compound	space group	theory	net spin moment [Bohr magnetons per atom]
Ti₃FeRh₄	C2/m, monoclinic	DFT-r2SCAN	0.40
Ba₂MgOsO₆	Fm-3m, cubic	DFT-r2SCAN	0.20
MnCo₄Ga₃	R-3m, rhombohedral	DFT-r2SCAN	0.00
CuMnNpS₄	Imma, orthorhombic	DFT-r2SCAN	1.00
K₃Hg₂IrO₆	C2/m, monoclinic	DFT-r2SCAN	0.00
MgMn₄Ta₄Nb₄O₂₄	P2, monoclinic	r2SCAN+U	0.00
ScCo₃	P6₃/mmc, hexagonal	DFT-r2SCAN	1.05
Fe₂Zn₃	I4/mmm, tetragonal	DFT-r2SCAN	1.03
V₃FeAs₄	Pm, monoclinic	DFT-r2SCAN	0.00
Na2FeReO6	R-3	r2SCAN+U	0.00
Ti₇Ga₃	C2/m, monoclinic	DFT-r2SCAN	0.00
CeNi(PO₄)₂	P-3m1, trigonal	r2SCAN+U	0.00